compound, symmetry, method, result
ordered Sn0.5Si0.5O2, #65, PBEsol, density 5.871 g cm⁻³; average nearest-neighbor distance 1.838 Å; cell length a 6.273 Å; lattice constant b 6.435 Å; c-axis length 2.954 Å; average distance from the Si site to its 6 nearest neighbors 1.830 Å
magnesium cadmium zinc sulfide (Mg2Cd2Zn3S7), #160, PBE, density 3.632 g cm⁻³; average nearest-neighbor distance 2.411 Å; cell length a 3.993 Å; c-axis length 68.95 Å; average distance from the S site to its 4 nearest neighbors 2.453 Å
ordered Ta0.5Nb0.5C, #25, PBE, density 10.66 g cm⁻³; average nearest-neighbor distance 2.270 Å
CaCd2ZnO4, P3m1, PBE, density 5.102 g cm⁻³; average nearest-neighbor distance 2.141 Å; cell length a 3.595 Å; c-axis length 11.46 Å; average distance from the Ca site to its 4 nearest neighbors 2.218 Å